When SrSbF7 (space group P-1) (at 300 K) is calculated with r²SCAN, the lattice thermal conductivity within one 100 nm grain (a) is 1.1 W/(m K), the lattice thermal conductivity within one 100 nm grain (b) is 0.73 W/(m K) and the lattice thermal conductivity within one 100 nm grain (c) is 0.79 W/(m K).

When La2Cu2O2TeS (space group P4mm, No. 99) is calculated with r²SCAN, the refractive indices for light polarised (across c) is 2.779 and the refractive indices for light polarised (along c) is 2.569.

When K4Au6S5 (space group P-62c, No. 190) is calculated with r²SCAN and r²SCAN+rVV10, the highest polar longitudinal frequency is 350 cm-1.

When NiO2 (space group R-3m, No. 166) is calculated with r²SCAN+U+SOC (remark: The undoped crystal's own electrons and holes change the coefficient by 10 μV/K or more up to 10¹⁸ per cm³ at 900 K, and the second set's often at heavier doping and lower temperature too. Those values hang on the gap, and on giving electrons and holes the same relaxation time. HSE06 gives these bands a gap of 2.56 eV), the undoped Seebeck coefficient with scattering by density of states (900 K) is -744 μV/K.

We ran r²SCAN+SOC on CsS3 (space group P-1, No. 2) and found that its undoped Seebeck coefficient (900 K) is -208 μV/K.

We ran r²SCAN+rVV10 on Cs3TaS4 (space group Pnma) and found that its isochoric specific heat at 298 K is 0.263 J/(g K).

We ran r²SCAN on Ca3F7 (space group C2/m) and found that its highest phonon frequency is 466 cm-1, its highest longitudinal phonon frequency at gamma is 466 cm-1, its mean phonon frequency is 241 cm-1, its Debye temperature of the mean phonon frequency is 463 K, its widest phonon gap is 0 cm-1 and its zero point energy is 44.8 meV/atom.

When LaTaN3 (space group Cm, No. 8) (for T = 300 K) is calculated with r²SCAN, the cubic forces at classical thermal displacements percent of harmonic is 14, the four phonon percent of heat carrying phonons scattering is 4 and the tunnelling percent of conductivity is 3.

When Ga7BN8 (space group Cm, No. 8) (for T = 300 K) is calculated with r²SCAN, the lattice thermal conductivity (a) is 47 W/(m K), the lattice thermal conductivity (b) is 49 W/(m K) and the lattice thermal conductivity (c) is 47 W/(m K).

We ran r²SCAN on double perovskite Ca2ScTaO6 (for T = 600 K) and found that its lattice thermal conductivity (a) is 2.8 W/(m K), its lattice thermal conductivity (b) is 2.6 W/(m K) and its lattice thermal conductivity (c) is 2.8 W/(m K).

We ran r²SCAN on SrCr2P2 (space group I4/mmm, No. 139) and found that its rms displacement at 298 K (Sr, c) is 0.096 Å, its rms displacement at 298 K (Sr, perpendicular to c) is 0.098 Å, its rms displacement at 298 K (Cr, c) is 0.088 Å, its rms displacement at 298 K (Cr, perpendicular to c) is 0.081 Å, its rms displacement at 298 K (P, c) is 0.095 Å and its rms displacement at 298 K (P, perpendicular to c) is 0.084 Å.

We ran r²SCAN+rVV10 on AgCu2TaSe4 (space group P-42m, No. 111) (for T = 300 K) and found that its cubic forces at classical thermal displacements percent of harmonic is 20, its four phonon percent of heat carrying phonons scattering is 20 and its tunnelling percent of conductivity is 1.

When YAg2ScSe4 (space group P2/m) is calculated with r²SCAN (remark: has imaginary modes), the most imaginary phonon frequency is -13 cm-1, the highest phonon frequency is 254 cm-1 and the highest longitudinal phonon frequency at gamma is 254 cm-1.

We ran HSE06+SOC on positive charge carriers (holes) in GeOF2 (space group Pnna, No. 52) (remark: The holes are so heavy that they may hop rather than move in bands, which the calculation assumes) and found that its Seebeck coefficient at 900 K (doping 1e+18 per cm³) is 894 μV/K, its Seebeck coefficient at 900 K (doping 1e+19 per cm³) is 695 μV/K, its Seebeck coefficient at 900 K (doping 1e+20 per cm³) is 497 μV/K and its Seebeck coefficient at 900 K (doping 1e+21 per cm³) is 297 μV/K.

When electrons in P2TeO6F2 (space group P-3) is calculated with HSE06+SOC (remark: The electrons are so heavy that they may hop rather than move in bands, which the calculation assumes), the Seebeck coefficient at 600 K (doping 1e+18 per cm³) is -773 μV/K, the Seebeck coefficient at 600 K (doping 1e+19 per cm³) is -575 μV/K, the Seebeck coefficient at 600 K (doping 1e+20 per cm³) is -376 μV/K and the Seebeck coefficient at 600 K (doping 1e+21 per cm³) is -177 μV/K.

When Li2NiO2 (space group Immm) is calculated with r²SCAN+U, the mean phonon frequency (Li) is 436 cm-1, the mean phonon frequency (Ni) is 278 cm-1 and the mean phonon frequency (O) is 470 cm-1.

We ran r²SCAN+U on BaFe2(P2O7)2 (space group C2/c, No. 15) (for T = 600 K) and found that its frequency below which heat is carried in 100 nm grains (50%) is 80 cm-1 and its frequency below which heat is carried in 100 nm grains (90%) is 344 cm-1.

We ran r²SCAN on BeP2 (space group C2/c, No. 15) and found that its strongest infrared line is 618 cm-1, its strongest infrared line's intensity is 69.7 km/mol, its total infrared intensity is 267 km/mol and its highest polar longitudinal frequency is 663 cm-1.

We ran r²SCAN on Cu7Ag (space group P4/mmm, No. 123) and found that its percent change of axes for 1 percent of volume (a) is 0.29 and its percent change of axes for 1 percent of volume (c) is 0.42.

We ran r²SCAN+rVV10 on V4S9Br4 (space group P4/nmm, No. 129) and found that its mean phonon frequency (V) is 268 cm-1, its mean phonon frequency (S) is 271 cm-1 and its mean phonon frequency (Br) is 118 cm-1.

When Ba3In(BO3)3 (space group R-3) is calculated with r²SCAN, the highest polar longitudinal frequency is 1313 cm-1.

When HgCdSe2 (space group P3m1, No. 156) (for T = 300 K) is calculated with r²SCAN+rVV10, the lattice thermal conductivity within one 100 nm grain (a) is 0.80 W/(m K), the lattice thermal conductivity within one 100 nm grain (b) is 0.80 W/(m K) and the lattice thermal conductivity within one 100 nm grain (c) is 0.53 W/(m K).

When positive charge carriers (holes) in PbGaO(BO3) (space group Pnma, No. 62) is calculated with HSE06+SOC, the highest power factor over relaxation time (300 K) is 8.4 ×10¹⁰ W/(m K² s), the highest power factor over relaxation time (600 K) is 19 ×10¹⁰ W/(m K² s) and the highest power factor over relaxation time (900 K) is 28 ×10¹⁰ W/(m K² s).

When positive charge carriers (holes) in Bi2Si2O7 (space group C2/m, No. 12) is calculated with r²SCAN+SOC, the highest power factor over relaxation time (300 K) is 8.8 ×10¹⁰ W/(m K² s), the highest power factor over relaxation time (600 K) is 21 ×10¹⁰ W/(m K² s) and the highest power factor over relaxation time (900 K) is 32 ×10¹⁰ W/(m K² s).

We ran r²SCAN on witherite (BaCO3) (space group Pnma, No. 62) and found that its electron Frohlich coupling is 4.31, its electron polaron binding is 193 meV, its electron polaron mass is 2.6 m_e, its hole Frohlich coupling is 9.70 and its mean longitudinal polar phonon is 42 meV.

When positive charge carriers (holes) in Hg4CdS5 (space group P3m1, No. 156) is calculated with r²SCAN+SOC (remark: The undoped crystal's own electrons and holes change the coefficient by 10 μV/K or more up to 10¹⁹ per cm³ at 300 K, up to 10²⁰ at 600 K and up to 10²⁰ at 900 K, and the second set's often at heavier doping and lower temperature too. Those values, of which some even have their sign reversed, hang on the gap, and on giving electrons and holes the same relaxation time. r2SCAN usually makes a gap too narrow. HSE06 gives these bands a gap of 0.64 eV), the Seebeck coefficient at 900 K (doping 1e+18 per cm³) is -88 μV/K, the Seebeck coefficient at 900 K (doping 1e+19 per cm³) is -51 μV/K, the Seebeck coefficient at 900 K (doping 1e+20 per cm³) is 214 μV/K and the Seebeck coefficient at 900 K (doping 1e+21 per cm³) is 132 μV/K.

We ran r²SCAN+SOC on positive charge carriers (holes) in CaTe2F10 (space group C2/c, No. 15) (remark: The holes are so heavy that they may hop rather than move in bands, which the calculation assumes) and found that its Seebeck coefficient at 900 K (doping 1e+18 per cm³) is 847 μV/K, its Seebeck coefficient at 900 K (doping 1e+19 per cm³) is 649 μV/K, its Seebeck coefficient at 900 K (doping 1e+20 per cm³) is 451 μV/K and its Seebeck coefficient at 900 K (doping 1e+21 per cm³) is 256 μV/K.

We ran r²SCAN on Ag2PdP2O7 (space group C2/c, No. 15) and found that its electronic permittivity is 3.78, its ionic permittivity is 4.75, its refractive index is 1.94, its birefringence is 0.074, its reflectance below the gap is 0.103 and its electronic polarisability is 19.1 Å³ per formula unit.

When Li2CaGeO4 (space group I-42m, No. 121) (for T = 600 K) is calculated with r²SCAN, the lattice thermal conductivity (a) is 4.1 W/(m K), the lattice thermal conductivity (b) is 4.1 W/(m K) and the lattice thermal conductivity (c) is 2.8 W/(m K).

When YBiMg2O6 (space group R3, No. 146) is calculated with r²SCAN, the isochoric specific heat at 298 K is 0.438 J/(g K).

When ZnInAlTe3Se (space group P1, No. 1) is calculated with r²SCAN and r²SCAN+rVV10 (remark: signs depend on the cell's orientation), the Pockels coefficient (r61) is -0.11 pm/V, the Pockels coefficient (r13) is -0.06 pm/V, the Pockels coefficient (r33) is 0.06 pm/V, the Pockels coefficient (r62) is 0.05 pm/V, the Pockels coefficient (r21) is 0.03 pm/V and the Pockels coefficient (r31) is 0.01 pm/V.

Measurements on CaZn5 (P6/mmm) find a formation enthalpy of -33 kcal/mol (hexagonal, 298 K). When CaZn5 (space group P6/mmm, No. 191) is calculated with r²SCAN, the formation energy is -0.27 eV/atom.